Relaxed structures from a DFT study of Zn at the coincidence interface of Ru(0001) with two sheets of graphene

They can include metastable forms and reference structures, such as a clean host or a free molecule. Learned potentials proposed many of the starting structures, and made any amorphous part.

A periodic cell (C64Ru90Zn), relaxed in r2SCAN+rVV10 with the first 45 atoms held:
155
Lattice="9.4387 2.3355 0 -6.7419 7.0064 0 -5.3935 1.557 21.6788" pbc="T T T"
C 0.652 2.34 15.32
C -6.762 7.011 15.32
C -4.403 7.597 15.32
C -5.752 7.985 15.275
C -1.706 1.754 15.358
C -3.054 2.145 15.386
C -0.696 2.728 15.373
C 3.01 2.925 15.358
C 1.661 3.314 15.373
C -3.391 3.509 15.397
C 5.372 3.507 15.397
C -4.739 3.899 15.386
C 4.023 3.898 15.386
C -5.076 5.262 15.358
C 3.686 5.261 15.397
C -6.424 5.65 15.373
C -4.065 6.236 15.373
C -8.11 7.398 15.373
C -3.393 8.57 15.373
C -1.033 4.089 15.487
C -2.381 4.481 15.474
C 1.326 4.673 15.488
C 2.339 5.649 15.474
C -2.72 5.847 15.488
C 2.005 7.013 15.487
C -2.046 8.182 15.487
C 0.319 8.764 15.488
C -1.033 9.153 15.474
C -0.021 5.062 15.56
C -0.358 6.428 15.624
C -1.71 6.819 15.56
C 0.657 7.403 15.56
Ru -3.054 1.765 18.671
Ru -7.096 4.091 18.667
Ru -4.411 4.089 18.671
Ru -1.71 4.089 18.667
Ru 1.001 4.087 18.668
Ru 3.694 4.088 18.671
Ru -8.449 6.44 18.668
Ru -5.756 6.429 18.675
Ru -3.065 6.421 18.668
Ru -0.358 6.428 18.653
Ru -7.097 8.766 18.675
Ru -4.402 8.759 18.675
Ru -1.707 8.768 18.667
Ru -0.358 0.204 1.167
Ru -1.709 2.537 1.16
Ru 0.99 2.538 1.167
Ru 3.687 2.541 1.16
Ru 6.383 2.54 1.157
Ru -3.057 4.873 1.158
Ru -0.359 4.873 1.164
Ru 2.34 4.873 1.157
Ru 5.035 4.874 1.173
Ru -4.404 7.209 1.167
Ru -1.707 7.21 1.164
Ru 0.99 7.209 1.164
Ru 3.689 7.208 1.16
Ru 0.99 0.982 3.305
Ru -3.056 3.317 3.295
Ru -0.356 3.316 3.292
Ru 2.339 3.318 3.304
Ru 5.036 3.318 3.295
Ru 7.731 3.317 3.304
Ru -4.403 5.652 3.304
Ru -1.706 5.655 3.292
Ru 0.989 5.652 3.292
Ru 3.687 5.652 3.295
Ru -3.057 7.987 3.293
Ru -0.357 7.987 3.292
Ru 2.338 7.99 3.293
Ru -1.703 2.535 5.419
Ru 0.993 2.545 5.436
Ru 3.68 2.537 5.42
Ru 6.392 2.537 5.418
Ru -3.058 4.884 5.417
Ru -0.36 4.872 5.429
Ru 2.332 4.867 5.418
Ru 5.034 4.874 5.433
Ru -7.108 7.21 5.436
Ru -4.4 7.203 5.436
Ru -1.708 7.213 5.43
Ru 0.992 7.21 5.43
Ru 3.688 7.215 5.419
Ru -3.055 3.318 7.511
Ru 5.035 3.316 7.511
Ru 3.685 5.652 7.511
Ru -5.752 7.988 7.544
Ru -1.714 0.989 7.572
Ru -0.369 3.313 7.557
Ru 2.348 3.319 7.573
Ru -4.407 5.642 7.571
Ru -1.702 5.649 7.567
Ru 0.992 5.658 7.567
Ru -3.053 7.999 7.558
Ru -0.364 7.986 7.568
Ru 2.346 7.981 7.556
Ru 0.946 2.547 9.607
Ru -3.058 4.886 9.606
Ru -0.346 4.877 9.581
Ru 2.332 4.86 9.61
Zn 5.034 4.876 9.591
Ru -7.09 7.169 9.602
Ru -4.377 7.24 9.6
Ru -1.709 7.198 9.584
Ru 0.984 7.216 9.585
Ru -0.347 9.547 9.609
Ru -1.733 2.547 9.656
Ru 3.706 2.554 9.664
Ru -5.744 4.851 9.659
C 0.629 2.361 11.846
C -5.444 6.602 11.82
C -6.817 6.991 11.836
C -4.409 7.567 11.834
C -7.136 8.371 11.821
C -4.761 8.953 11.819
C -1.745 1.756 11.937
C 2.995 2.922 11.928
C -5.106 5.236 11.943
C -9.503 7.766 12.046
C -2.062 3.117 12.095
C 5.34 3.499 12.148
C -6.129 4.281 12.084
C 2.642 4.298 12.062
C -3.739 4.853 12.08
C -2.407 9.519 12.053
C -4.432 2.525 12.207
C -3.419 3.494 12.18
C 0.294 3.713 12.179
C 3.66 5.253 12.166
C -7.824 6.023 12.152
C -3.069 7.179 12.156
C -2.069 8.149 12.242
C 0.274 8.744 12.249
C -1.046 4.092 12.281
C 1.297 4.681 12.277
C -2.733 5.826 12.271
C 1.955 7.008 12.258
C -0.729 7.776 12.444
C -1.393 5.442 12.469
C 0.961 6.034 12.463
C -0.387 6.418 12.559
Ru -4.403 2.536 20.715
Ru -1.708 2.539 20.712
Ru -5.753 4.87 20.712
Ru -3.055 4.87 20.712
Ru -0.358 4.876 20.702
Ru 2.34 4.872 20.712
Ru -9.798 7.208 20.712
Ru -7.102 7.208 20.713
Ru -4.403 7.206 20.713
Ru -1.703 7.205 20.702
Ru 0.986 7.206 20.702
Ru -5.75 9.544 20.713
Ru -3.053 9.542 20.712

A periodic cell (C64Ru90Zn), relaxed in r2SCAN+rVV10 with the first 45 atoms held:
155
Lattice="9.4387 2.3355 0 -6.7419 7.0064 0 -5.3935 1.557 21.6788" pbc="T T T"
C 0.652 2.34 15.32
C -6.762 7.011 15.32
C -4.403 7.597 15.32
C -5.752 7.985 15.275
C -1.706 1.754 15.358
C -3.054 2.145 15.386
C -0.696 2.728 15.373
C 3.01 2.925 15.358
C 1.661 3.314 15.373
C -3.391 3.509 15.397
C 5.372 3.507 15.397
C -4.739 3.899 15.386
C 4.023 3.898 15.386
C -5.076 5.262 15.358
C 3.686 5.261 15.397
C -6.424 5.65 15.373
C -4.065 6.236 15.373
C -8.11 7.398 15.373
C -3.393 8.57 15.373
C -1.033 4.089 15.487
C -2.381 4.481 15.474
C 1.326 4.673 15.488
C 2.339 5.649 15.474
C -2.72 5.847 15.488
C 2.005 7.013 15.487
C -2.046 8.182 15.487
C 0.319 8.764 15.488
C -1.033 9.153 15.474
C -0.021 5.062 15.56
C -0.358 6.428 15.624
C -1.71 6.819 15.56
C 0.657 7.403 15.56
Ru -3.054 1.765 18.671
Ru -7.096 4.091 18.667
Ru -4.411 4.089 18.671
Ru -1.71 4.089 18.667
Ru 1.001 4.087 18.668
Ru 3.694 4.088 18.671
Ru -8.449 6.44 18.668
Ru -5.756 6.429 18.675
Ru -3.065 6.421 18.668
Ru -0.358 6.428 18.653
Ru -7.097 8.766 18.675
Ru -4.402 8.759 18.675
Ru -1.707 8.768 18.667
Ru -0.358 0.2 1.169
Ru -1.71 2.537 1.168
Ru 0.985 2.534 1.176
Ru 3.685 2.538 1.162
Ru 6.381 2.535 1.167
Ru -3.059 4.87 1.162
Ru -0.36 4.871 1.164
Ru 2.338 4.872 1.165
Ru 5.037 4.871 1.169
Ru -4.404 7.208 1.165
Ru -1.706 7.206 1.165
Ru 0.989 7.21 1.175
Ru 3.686 7.204 1.164
Ru 0.992 0.979 3.3
Ru -3.059 3.317 3.297
Ru -0.361 3.316 3.297
Ru 2.337 3.313 3.296
Ru 5.031 3.313 3.294
Ru 7.729 3.312 3.313
Ru -4.404 5.648 3.296
Ru -1.708 5.648 3.299
Ru 0.989 5.65 3.297
Ru 3.688 5.648 3.298
Ru -3.059 7.987 3.294
Ru -0.362 7.981 3.296
Ru 2.341 7.983 3.296
Ru -1.714 2.525 5.404
Ru 0.992 2.537 5.436
Ru 3.684 2.537 5.43
Ru 6.387 2.539 5.403
Ru -3.058 4.869 5.437
Ru -0.362 4.868 5.425
Ru 2.34 4.866 5.425
Ru 5.03 4.871 5.442
Ru -7.115 7.208 5.403
Ru -4.408 7.196 5.433
Ru -1.717 7.209 5.428
Ru 0.993 7.202 5.433
Ru 3.691 7.202 5.429
Ru -5.756 7.984 7.547
Zn -1.717 0.985 7.602
Ru -3.053 3.318 7.57
Ru -0.369 3.313 7.556
Ru 2.356 3.312 7.566
Ru 5.028 3.308 7.574
Ru -4.404 5.641 7.572
Ru 0.977 5.621 7.571
Ru -1.703 5.664 7.567
Ru 3.664 5.669 7.57
Ru -3.072 7.99 7.561
Ru -0.357 7.975 7.563
Ru 2.338 7.971 7.556
Ru 0.957 2.534 9.585
Ru 3.689 2.537 9.639
Ru 2.33 4.848 9.631
Ru -3.062 4.893 9.619
Ru -0.378 4.876 9.585
Ru 5.031 4.867 9.583
Ru -4.396 7.222 9.617
Ru -1.693 7.233 9.575
Ru 0.982 7.191 9.573
Ru -5.77 4.849 9.654
Ru -7.076 7.166 9.658
Ru -0.382 9.509 9.666
Ru -1.725 2.607 9.758
C -1.653 1.741 11.835
C 0.722 2.355 11.836
C -4.344 2.517 11.818
C -7.038 8.358 11.804
C 3.085 2.906 11.925
C -1.956 3.124 11.913
C -3.32 3.505 11.872
C -3.639 4.868 11.944
C -5.017 5.245 11.894
C 3.734 5.253 11.91
C -5.349 6.608 11.878
C -6.723 6.986 11.867
C -4.317 7.566 11.91
C -4.669 8.943 11.872
C 5.436 3.474 11.974
C -6.05 4.287 11.975
C 2.718 4.292 11.97
C -9.409 7.749 12.007
C -2.317 9.505 12.075
C 0.385 3.705 12.187
C -0.951 4.093 12.238
C -7.729 6.022 12.203
C -2.981 7.179 12.245
C 1.388 4.676 12.273
C -2.641 5.826 12.279
C 2.048 7.006 12.271
C -1.982 8.152 12.34
C 0.367 8.742 12.305
C -1.301 5.436 12.464
C 1.055 6.029 12.474
C -0.636 7.777 12.512
C -0.293 6.414 12.595
Ru -4.405 2.537 20.713
Ru -1.708 2.538 20.713
Ru -5.754 4.867 20.71
Ru -3.059 4.868 20.714
Ru -0.358 4.874 20.703
Ru 2.339 4.871 20.718
Ru -9.798 7.207 20.711
Ru -7.104 7.207 20.713
Ru -4.402 7.206 20.716
Ru -1.704 7.203 20.709
Ru 0.987 7.205 20.703
Ru -5.75 9.544 20.709
Ru -3.054 9.541 20.71

A slab (C64Ru90Zn), relaxed in r2SCAN+rVV10 with the first 45 atoms held:
155
Lattice="9.4387 2.3355 0 -6.7419 7.0064 0 0 0 32.23" pbc="T T F"
C 0.99 0.979 9.718
C 2.339 0.591 9.763
C 3.349 1.564 9.815
C 0.652 2.34 9.763
C 9.419 2.34 9.763
C -0.696 2.728 9.815
C 8.071 2.727 9.815
C 3.01 2.925 9.8
C 1.661 3.314 9.815
C 5.372 3.507 9.839
C 4.023 3.898 9.829
C 7.733 4.089 9.8
C 6.385 4.48 9.829
C 3.686 5.261 9.839
C 6.048 5.844 9.839
C -4.065 6.236 9.815
C 4.7 6.234 9.829
C 4.363 7.597 9.8
C 3.015 7.985 9.815
C 4.696 1.176 9.93
C 7.061 1.758 9.931
C 5.709 2.147 9.916
C -1.033 4.089 9.93
C -2.381 4.481 9.916
C 1.326 4.673 9.931
C 2.339 5.649 9.916
C -2.72 5.847 9.931
C 2.005 7.013 9.93
C -0.021 5.062 10.002
C -1.71 6.819 10.002
C 0.657 7.403 10.002
C -0.358 6.428 10.066
Ru -0.355 1.76 13.117
Ru 2.34 1.753 13.117
Ru 5.035 1.762 13.11
Ru -1.71 4.089 13.11
Ru 1.001 4.087 13.111
Ru 3.694 4.088 13.114
Ru 6.385 4.1 13.114
Ru -5.756 6.429 13.117
Ru -3.065 6.421 13.111
Ru -0.358 6.428 13.096
Ru 2.343 6.426 13.11
Ru 5.028 6.424 13.114
Ru 0.99 8.775 13.111
C -0.308 1.366 6.488
C -1.656 1.755 6.5
C 2.052 1.95 6.489
C 0.703 2.339 6.49
C 4.411 2.533 6.51
C 3.063 2.922 6.5
C -1.993 3.117 6.51
C 6.771 3.117 6.509
C -3.342 3.506 6.511
C 5.423 3.506 6.51
C 0.366 3.701 6.511
C -0.982 4.09 6.521
C 2.726 4.285 6.508
C 1.378 4.674 6.52
C -3.679 4.869 6.51
C 5.086 4.869 6.507
C -5.027 5.258 6.5
C 3.737 5.258 6.509
C -1.319 5.453 6.535
C -2.668 5.842 6.522
C 1.041 6.037 6.533
C -0.308 6.426 6.541
C -5.364 6.62 6.488
C 3.4 6.621 6.508
C -6.713 7.01 6.489
C 2.052 7.01 6.519
C -3.005 7.204 6.513
C -4.353 7.593 6.491
C -0.645 7.788 6.534
C -1.994 8.177 6.522
C 1.715 8.372 6.51
C 0.366 8.761 6.52
Ru -1.707 2.538 15.159
Ru 0.993 2.536 15.157
Ru 3.691 2.535 15.16
Ru 6.383 2.537 15.158
Ru 9.081 2.534 15.152
Ru -3.056 4.869 15.158
Ru -0.357 4.872 15.151
Ru 2.341 4.869 15.158
Ru 5.036 4.869 15.165
Ru -4.404 7.202 15.152
Ru -1.704 7.205 15.152
Ru 0.99 7.205 15.152
Ru 3.686 7.206 15.154
Ru -0.357 1.756 17.285
Ru 2.337 1.755 17.285
Ru 5.036 1.753 17.286
Ru -1.706 4.093 17.288
Ru 0.989 4.092 17.288
Ru 3.685 4.091 17.289
Ru 6.385 4.092 17.289
Ru -5.753 6.427 17.303
Ru -3.055 6.426 17.283
Ru -0.358 6.427 17.285
Ru 2.336 6.428 17.284
Ru 5.035 6.429 17.286
Ru 0.99 8.76 17.283
Ru -1.708 2.536 19.419
Ru 0.99 2.533 19.432
Ru 3.688 2.534 19.42
Ru 6.382 2.534 19.42
Ru 9.081 2.532 19.42
Ru -3.056 4.869 19.432
Ru -0.359 4.869 19.423
Ru 2.337 4.867 19.419
Ru 5.035 4.868 19.42
Ru -4.405 7.205 19.42
Ru -1.705 7.205 19.42
Ru 0.989 7.205 19.433
Ru 3.687 7.206 19.421
Ru -0.36 1.755 21.553
Ru 2.338 1.756 21.555
Ru 5.036 1.755 21.56
Ru -1.711 4.092 21.562
Ru 0.991 4.087 21.562
Ru 3.685 4.091 21.559
Ru 6.383 4.094 21.56
Ru -5.752 6.427 21.566
Ru -3.055 6.428 21.552
Ru -0.356 6.431 21.561
Ru 2.339 6.427 21.553
Ru 5.034 6.428 21.555
Ru 0.99 8.763 21.554
Ru -1.709 2.536 23.689
Ru 0.987 2.537 23.691
Ru 3.695 2.526 23.686
Ru 6.388 2.547 23.687
Ru 9.096 2.525 23.661
Ru -3.052 4.873 23.691
Ru -0.358 4.871 23.683
Ru 2.338 4.867 23.689
Ru 5.022 4.868 23.687
Ru -4.42 7.197 23.66
Ru -1.703 7.206 23.689
Ru 0.99 7.203 23.691
Ru 3.688 7.225 23.661
Ru -0.376 1.765 25.732
Ru 2.348 1.77 25.729
Ru 5.084 1.766 25.73
Ru 3.67 4.045 25.73
Ru -1.685 4.066 25.737
Ru 1.001 4.125 25.737
Ru 6.35 4.133 25.731
Ru -3.039 6.44 25.733
Ru -0.39 6.421 25.737
Ru 2.338 6.409 25.731
Ru 5.043 6.416 25.729
Ru 0.974 8.764 25.729
Zn -5.752 6.428 25.975

A slab (C64Ru91Zn), relaxed in r2SCAN+rVV10 with the first 45 atoms held:
156
Lattice="9.4387 2.3355 0 -6.7419 7.0064 0 0 0 32.23" pbc="T T F"
C 0.99 0.979 9.718
C 2.339 0.591 9.763
C 3.349 1.564 9.815
C 0.652 2.34 9.763
C 9.419 2.34 9.763
C -0.696 2.728 9.815
C 8.071 2.727 9.815
C 3.01 2.925 9.8
C 1.661 3.314 9.815
C 5.372 3.507 9.839
C 4.023 3.898 9.829
C 7.733 4.089 9.8
C 6.385 4.48 9.829
C 3.686 5.261 9.839
C 6.048 5.844 9.839
C -4.065 6.236 9.815
C 4.7 6.234 9.829
C 4.363 7.597 9.8
C 3.015 7.985 9.815
C 4.696 1.176 9.93
C 7.061 1.758 9.931
C 5.709 2.147 9.916
C -1.033 4.089 9.93
C -2.381 4.481 9.916
C 1.326 4.673 9.931
C 2.339 5.649 9.916
C -2.72 5.847 9.931
C 2.005 7.013 9.93
C -0.021 5.062 10.002
C -1.71 6.819 10.002
C 0.657 7.403 10.002
C -0.358 6.428 10.066
Ru -0.355 1.76 13.117
Ru 2.34 1.753 13.117
Ru 5.035 1.762 13.11
Ru -1.71 4.089 13.11
Ru 1.001 4.087 13.111
Ru 3.694 4.088 13.114
Ru 6.385 4.1 13.114
Ru -5.756 6.429 13.117
Ru -3.065 6.421 13.111
Ru -0.358 6.428 13.096
Ru 2.343 6.426 13.11
Ru 5.028 6.424 13.114
Ru 0.99 8.775 13.111
C 0.057 0.045 6.475
C 2.416 0.629 6.478
C 4.776 1.213 6.507
C -0.28 1.407 6.475
C -1.629 1.796 6.486
C 7.136 1.797 6.504
C 2.079 1.991 6.476
C 0.731 2.38 6.477
C 4.439 2.575 6.496
C 3.091 2.964 6.487
C -1.966 3.159 6.497
C 6.799 3.159 6.494
C -3.314 3.548 6.498
C 5.45 3.548 6.496
C 0.394 3.743 6.498
C -0.954 4.132 6.508
C 2.754 4.327 6.495
C 1.405 4.716 6.506
C -3.651 4.911 6.497
C 5.113 4.911 6.494
C -5 5.3 6.487
C 3.765 5.3 6.495
C -1.292 5.494 6.521
C -2.64 5.884 6.509
C 1.068 6.078 6.518
C -0.28 6.467 6.526
C -5.337 6.662 6.475
C 3.428 6.662 6.494
C 2.079 7.051 6.504
C -2.977 7.246 6.499
C -0.617 7.83 6.518
C 1.742 8.414 6.494
Ru -0.357 4.872 15.15
Ru -1.706 2.538 15.159
Ru 0.993 2.536 15.156
Ru 3.691 2.534 15.158
Ru 6.384 2.536 15.156
Ru 9.079 2.535 15.156
Ru -3.055 4.868 15.156
Ru 2.341 4.87 15.157
Ru 5.036 4.87 15.162
Ru -4.402 7.204 15.156
Ru -1.705 7.204 15.152
Ru 0.989 7.206 15.151
Ru 3.686 7.203 15.159
Ru -0.358 1.756 17.288
Ru 2.338 1.755 17.29
Ru 5.036 1.754 17.287
Ru -1.706 4.093 17.287
Ru 0.989 4.092 17.286
Ru 3.686 4.091 17.29
Ru 6.384 4.091 17.289
Ru -5.752 6.427 17.289
Ru -3.054 6.427 17.287
Ru -0.358 6.427 17.284
Ru 2.337 6.427 17.287
Ru 5.035 6.428 17.291
Ru 0.99 8.761 17.288
Ru -1.707 2.533 19.419
Ru 0.99 2.533 19.42
Ru 3.688 2.534 19.423
Ru 6.382 2.534 19.424
Ru 9.079 2.534 19.42
Ru -3.056 4.869 19.421
Ru -0.358 4.869 19.421
Ru 2.339 4.869 19.419
Ru 5.035 4.867 19.424
Ru -4.403 7.204 19.42
Ru -1.707 7.205 19.419
Ru 0.99 7.205 19.421
Ru 3.686 7.203 19.421
Ru -0.358 1.755 21.557
Ru 2.338 1.757 21.562
Ru 5.035 1.756 21.564
Ru -1.706 4.093 21.556
Ru 0.989 4.091 21.556
Ru 3.687 4.091 21.565
Ru 6.384 4.091 21.564
Ru -5.752 6.427 21.557
Ru -3.056 6.428 21.557
Ru -0.358 6.426 21.556
Ru 2.339 6.427 21.558
Ru 5.035 6.427 21.563
Ru 0.989 8.762 21.562
Ru -1.699 2.54 23.685
Ru 0.989 2.533 23.69
Ru 3.687 2.535 23.686
Ru 6.385 2.534 23.686
Ru 9.083 2.532 23.69
Ru -3.056 4.873 23.69
Ru -0.357 4.87 23.694
Ru 2.332 4.873 23.685
Ru 5.036 4.871 23.685
Ru -4.406 7.205 23.69
Ru -1.705 7.198 23.686
Ru 0.994 7.206 23.69
Ru 3.689 7.209 23.69
Ru 5.034 1.701 25.744
Ru -0.353 1.753 25.733
Ru 2.347 1.764 25.739
Ru -1.715 4.097 25.733
Ru 0.99 4.083 25.734
Ru 3.639 4.122 25.743
Ru 6.433 4.12 25.743
Ru -5.752 6.428 25.734
Ru -3.06 6.426 25.732
Ru -0.35 6.433 25.734
Ru 2.34 6.434 25.732
Ru 5.037 6.418 25.739
Ru 0.982 8.768 25.739
Zn 5.035 3.316 27.727

A slab (C64Ru91Zn), relaxed in r2SCAN+rVV10 with the first 45 atoms held:
156
Lattice="9.4387 2.3355 0 -6.7419 7.0064 0 0 0 32.23" pbc="T T F"
C 0.99 0.979 9.718
C 2.339 0.591 9.763
C 3.349 1.564 9.815
C 0.652 2.34 9.763
C 9.419 2.34 9.763
C -0.696 2.728 9.815
C 8.071 2.727 9.815
C 3.01 2.925 9.8
C 1.661 3.314 9.815
C 5.372 3.507 9.839
C 4.023 3.898 9.829
C 7.733 4.089 9.8
C 6.385 4.48 9.829
C 3.686 5.261 9.839
C 6.048 5.844 9.839
C -4.065 6.236 9.815
C 4.7 6.234 9.829
C 4.363 7.597 9.8
C 3.015 7.985 9.815
C 4.696 1.176 9.93
C 7.061 1.758 9.931
C 5.709 2.147 9.916
C -1.033 4.089 9.93
C -2.381 4.481 9.916
C 1.326 4.673 9.931
C 2.339 5.649 9.916
C -2.72 5.847 9.931
C 2.005 7.013 9.93
C -0.021 5.062 10.002
C -1.71 6.819 10.002
C 0.657 7.403 10.002
C -0.358 6.428 10.066
Ru -0.355 1.76 13.117
Ru 2.34 1.753 13.117
Ru 5.035 1.762 13.11
Ru -1.71 4.089 13.11
Ru 1.001 4.087 13.111
Ru 3.694 4.088 13.114
Ru 6.385 4.1 13.114
Ru -5.756 6.429 13.117
Ru -3.065 6.421 13.111
Ru -0.358 6.428 13.096
Ru 2.343 6.426 13.11
Ru 5.028 6.424 13.114
Ru 0.99 8.775 13.111
C -0.334 1.261 6.473
C 2.026 1.845 6.473
C 0.678 2.234 6.473
C 4.385 2.428 6.495
C 3.037 2.817 6.485
C -2.019 3.012 6.492
C 6.745 3.012 6.495
C 5.397 3.401 6.496
C 0.341 3.596 6.492
C -1.008 3.985 6.502
C 7.757 3.985 6.485
C 2.7 4.18 6.492
C 1.352 4.569 6.502
C -3.705 4.764 6.493
C 5.06 4.764 6.492
C 3.711 5.153 6.494
C -1.345 5.348 6.516
C -2.694 5.737 6.505
C 6.071 5.737 6.494
C 1.015 5.931 6.516
C -0.334 6.321 6.524
C -5.39 6.515 6.475
C 3.374 6.515 6.494
C 2.026 6.905 6.505
C -3.031 7.099 6.497
C -4.379 7.488 6.476
C 4.386 7.488 6.485
C -0.671 7.683 6.519
C -2.019 8.072 6.507
C 1.689 8.267 6.497
C 0.341 8.656 6.507
C 2.7 9.24 6.476
Ru -1.706 2.537 15.158
Ru 0.993 2.536 15.156
Ru 3.691 2.534 15.158
Ru 6.384 2.536 15.156
Ru 9.079 2.536 15.156
Ru -3.055 4.869 15.157
Ru -0.357 4.872 15.151
Ru 2.341 4.87 15.157
Ru 5.036 4.87 15.163
Ru -4.402 7.204 15.156
Ru -1.704 7.205 15.151
Ru 0.989 7.205 15.151
Ru 3.686 7.204 15.159
Ru -0.359 1.756 17.288
Ru 2.339 1.755 17.288
Ru 5.035 1.754 17.288
Ru -1.706 4.093 17.287
Ru 0.989 4.093 17.286
Ru 3.687 4.091 17.29
Ru 6.384 4.092 17.291
Ru -5.753 6.426 17.289
Ru -3.054 6.427 17.287
Ru -0.358 6.428 17.284
Ru 2.337 6.427 17.287
Ru 5.036 6.427 17.29
Ru 0.99 8.761 17.288
Ru -1.707 2.533 19.421
Ru 0.989 2.533 19.42
Ru 3.689 2.534 19.421
Ru 6.384 2.533 19.427
Ru 9.079 2.534 19.421
Ru -3.055 4.869 19.42
Ru -0.358 4.87 19.42
Ru 2.339 4.868 19.42
Ru 5.035 4.867 19.422
Ru -4.403 7.205 19.419
Ru -1.705 7.205 19.421
Ru 0.988 7.205 19.421
Ru 3.686 7.204 19.42
Ru -0.359 1.757 21.558
Ru 2.335 1.757 21.556
Ru 5.037 1.757 21.569
Ru -1.704 4.094 21.557
Ru 0.99 4.092 21.555
Ru 3.686 4.09 21.559
Ru 6.384 4.09 21.569
Ru -5.752 6.426 21.556
Ru -3.056 6.427 21.557
Ru -0.357 6.427 21.558
Ru 2.339 6.424 21.557
Ru 5.035 6.428 21.557
Ru 0.989 8.763 21.568
Ru -1.7 2.541 23.682
Ru 0.988 2.536 23.699
Ru 3.679 2.537 23.683
Ru 6.385 2.535 23.703
Ru 9.087 2.539 23.682
Ru -3.055 4.87 23.688
Ru -0.354 4.873 23.699
Ru 2.34 4.867 23.699
Ru 5.03 4.873 23.682
Ru -4.402 7.205 23.688
Ru -1.705 7.199 23.682
Ru 0.993 7.198 23.683
Ru 3.688 7.207 23.688
Ru 4.991 1.733 25.743
Ru -0.36 1.758 25.739
Ru 2.34 1.756 25.735
Ru -1.708 4.093 25.734
Ru 0.991 4.093 25.74
Ru 3.687 4.091 25.739
Ru 6.386 4.144 25.743
Ru -5.753 6.433 25.731
Ru -3.05 6.428 25.731
Ru -0.357 6.429 25.739
Ru 2.34 6.431 25.735
Ru 5.033 6.425 25.731
Ru 1.034 8.738 25.744
Zn 6.383 2.537 27.716

A slab (C64Ru91Zn), relaxed in r2SCAN+rVV10 with the first 45 atoms held:
156
Lattice="9.4387 2.3355 0 -6.7419 7.0064 0 0 0 32.23" pbc="T T F"
C 0.99 0.979 9.718
C 2.339 0.591 9.763
C 3.349 1.564 9.815
C 0.652 2.34 9.763
C 9.419 2.34 9.763
C -0.696 2.728 9.815
C 8.071 2.727 9.815
C 3.01 2.925 9.8
C 1.661 3.314 9.815
C 5.372 3.507 9.839
C 4.023 3.898 9.829
C 7.733 4.089 9.8
C 6.385 4.48 9.829
C 3.686 5.261 9.839
C 6.048 5.844 9.839
C -4.065 6.236 9.815
C 4.7 6.234 9.829
C 4.363 7.597 9.8
C 3.015 7.985 9.815
C 4.696 1.176 9.93
C 7.061 1.758 9.931
C 5.709 2.147 9.916
C -1.033 4.089 9.93
C -2.381 4.481 9.916
C 1.326 4.673 9.931
C 2.339 5.649 9.916
C -2.72 5.847 9.931
C 2.005 7.013 9.93
C -0.021 5.062 10.002
C -1.71 6.819 10.002
C 0.657 7.403 10.002
C -0.358 6.428 10.066
Ru -0.355 1.76 13.117
Ru 2.34 1.753 13.117
Ru 5.035 1.762 13.11
Ru -1.71 4.089 13.11
Ru 1.001 4.087 13.111
Ru 3.694 4.088 13.114
Ru 6.385 4.1 13.114
Ru -5.756 6.429 13.117
Ru -3.065 6.421 13.111
Ru -0.358 6.428 13.096
Ru 2.343 6.426 13.11
Ru 5.028 6.424 13.114
Ru 0.99 8.775 13.111
Zn 1.718 3.311 3.236
C 0.069 0.026 6.475
C 2.429 0.61 6.482
C 4.788 1.194 6.508
C -0.268 1.389 6.479
C -1.616 1.778 6.487
C 7.148 1.778 6.502
C 2.092 1.972 6.488
C 0.743 2.361 6.489
C 4.451 2.556 6.5
C 3.103 2.945 6.498
C -1.953 3.14 6.497
C 6.811 3.14 6.493
C -3.302 3.529 6.495
C 5.463 3.529 6.496
C 0.406 3.724 6.509
C -0.942 4.113 6.511
C 2.766 4.308 6.505
C 1.418 4.697 6.517
C -3.639 4.892 6.495
C 5.126 4.892 6.493
C -4.987 5.281 6.484
C 3.777 5.281 6.498
C -1.279 5.476 6.521
C -2.628 5.865 6.507
C 1.081 6.06 6.521
C -0.268 6.449 6.526
C -5.324 6.643 6.476
C 3.44 6.643 6.493
C 2.092 7.033 6.503
C -2.965 7.227 6.5
C -0.605 7.811 6.517
C 1.755 8.395 6.492
Ru -1.706 2.537 15.158
Ru 0.993 2.536 15.156
Ru 3.69 2.534 15.158
Ru 6.384 2.536 15.157
Ru 9.079 2.535 15.156
Ru -3.055 4.869 15.157
Ru -0.357 4.872 15.151
Ru 2.341 4.87 15.157
Ru 5.036 4.87 15.163
Ru -4.402 7.204 15.156
Ru -1.704 7.204 15.151
Ru 0.989 7.205 15.151
Ru 3.686 7.204 15.158
Ru -0.358 1.757 17.288
Ru 2.339 1.756 17.288
Ru 5.036 1.754 17.287
Ru -1.706 4.093 17.287
Ru 0.989 4.093 17.287
Ru 3.686 4.091 17.29
Ru 6.384 4.091 17.29
Ru -5.752 6.427 17.288
Ru -3.054 6.427 17.287
Ru -0.358 6.427 17.284
Ru 2.337 6.427 17.287
Ru 5.035 6.428 17.29
Ru 0.989 8.761 17.287
Ru -1.707 2.534 19.422
Ru 0.99 2.534 19.421
Ru 3.687 2.533 19.422
Ru 6.384 2.533 19.422
Ru 9.08 2.533 19.421
Ru -3.055 4.869 19.422
Ru -0.358 4.869 19.422
Ru 2.338 4.869 19.422
Ru 5.035 4.869 19.423
Ru -4.403 7.204 19.421
Ru -1.706 7.204 19.422
Ru 0.99 7.204 19.422
Ru 3.686 7.204 19.422
Ru -0.358 1.756 21.558
Ru 2.338 1.756 21.558
Ru 5.035 1.756 21.559
Ru -1.706 4.092 21.559
Ru 0.99 4.091 21.559
Ru 3.687 4.091 21.559
Ru 6.384 4.092 21.559
Ru -5.752 6.427 21.558
Ru -3.055 6.427 21.559
Ru -0.358 6.427 21.558
Ru 2.338 6.427 21.559
Ru 5.035 6.427 21.559
Ru 0.99 8.763 21.559
Ru -1.705 2.535 23.689
Ru 0.991 2.535 23.689
Ru 3.688 2.535 23.689
Ru 6.385 2.534 23.689
Ru 9.082 2.535 23.689
Ru -3.054 4.87 23.689
Ru -0.357 4.87 23.689
Ru 2.34 4.87 23.689
Ru 5.036 4.87 23.689
Ru -4.402 7.206 23.689
Ru -1.705 7.205 23.689
Ru 0.991 7.206 23.689
Ru 3.688 7.206 23.689
Ru -0.358 1.757 25.733
Ru 2.339 1.757 25.733
Ru 5.036 1.757 25.733
Ru -1.706 4.093 25.733
Ru 0.991 4.093 25.733
Ru 3.688 4.093 25.733
Ru 6.384 4.093 25.733
Ru -5.751 6.428 25.733
Ru -3.054 6.428 25.733
Ru -0.358 6.428 25.733
Ru 2.339 6.428 25.733
Ru 5.036 6.428 25.733
Ru 0.991 8.764 25.733
